Computed values

rev-vdW-DF2//r²SCAN+rVV10 run on amorphous SiO2 with 4.1 OH per 100 Å² of surface, reaction O-H* + HfCl4 → O-HfCl3* + HCl at a full inhibitor layer of bis(dimethylamino)dimethylsilane (bound by SiMe2(NMe2)2 + H* → SiC4H12N* + C2H7N; 2.1 per nm²), less one molecule per cell,, 1.45 nm² cell (remark: not checked against measurements; an unconfirmed saddle; one patch of a glass that a learned potential made; the reference layer relaxed to a lower form; the slab has a lower form) finished: transition-state energy (relative to the separated reactants) = -0.20 eV, activation barrier (from the adsorbed state) = 0.62 eV, shift of the transition-state energy by the inhibitor (inhibited less uninhibited surface, each at its best site) = 0.27 eV